With rev-vdW-DF2, we obtain for a platinum dopant on a nickel site (PtNi) in Ge1 Ni1 Pd1 (space group No. 129) (on 1 of 8 sublattice sites) a density of states within about 0.4 eV of the Fermi energy of 0.232 states/eV per atom.
Calculations on a neutral Cu interstitial in SrNi2TeO6 (space group R3) (40-atom cell) with DFT (r2SCAN) yield a maximum displacement of a host atom from its unrelaxed position of 0.298 Å.
Calculations on Br3 Sn1 Tl1 (space group No. 161) with AM05 yield a calculated largest Eg near the Fermi energy of 1.366 eV and a calculated E_LUMO − E_HOMO of 1.366 eV.
With MACE-MPA-0 (machine-learned potential), we obtain for Ni3 Zn2 Zr1 (space group No. 164) a B0 of 135 GPa.